CsCl-type rubidium iodide by GW (G0W0@LDA) -> calculated bandgap 5.22 eV; vs experimental value: RbI (rocksalt, Fm-3m): band gap 6.1 eV
ordered Sn₀.₁₂₅Si₀.₈₇₅C in Pm, #6, +1.5% shear deformation between [010] and [100] by GFN1-xTB (tight binding) -> electron effective mass 0.54 m_e
ordered NiGe₀.₂₅Si₀.₇₅ in R3, #146, (0001) biaxial strain, ε = -2.4% by PET-OMat-S (machine-learned potential) -> E_strain 7.811 meV atom⁻¹, average in-plane stress (tensile positive) -4.472 GPa
rutile SnO2 in P42/mnm, -1.2% biaxial strain in the (110) plane by SevenNet-l3i5 (machine-learned potential) -> lowest zone-centre optic mode frequency (negative when imaginary) 96.74 cm-1
rock-salt lanthanum phosphide in Fm3̄m, #225 by GGA-PBE -> ρ 5.098 g/cm³, average nearest-neighbor distance 3.025 angstrom, unit-cell parameter a 6.049 angstrom, average P-site bond length (6 nearest neighbors) 3.025 angstrom; vs experimental value: density 5.22 g/cm³, a = 6.01 Å (rock-salt)
Mg2Co3Ni3C2 in P-4m2 by MACE-MPA-0 (machine-learned potential) -> atomic volume 10.9 Å3/atom
CsInHf₂O₆ (cesium indium hafnium oxide) in P4/mmm, #123, at a pressure of 6 GPa by HSE06@PBE -> calculated bandgap 1.43 eV
ZnMnSeTe in Pm, #6 by GGA-PBEsol -> density of electronic states g(E) within roughly 0.4 eV on either side of the Fermi level 0.444 states/eV per atom, maximum atom-resolved spin moment 3.949 Bohr magnetons
ordered Sn₀.₇₅Ge₀.₂₅O in Cm, #8, +2% axial strain in the [001] direction by LAK -> calculated Eg^dir 2.077 eV
GeSi5 in C2/m, -1.5% uniaxial strain along [001] by GFN1-xTB (tight binding) -> atomic volume 22.2 Å3/atom
K4BiSbO5 in Amm2 by MACE-MPA-0 (machine-learned potential) -> atomic volume 23.2 Å3/atom
Nd-Ni-Ga compound Nd₃NiGa₁₀ in Pmmm, #47 by GGA-PBE -> ΔEf -0.56 eV atom⁻¹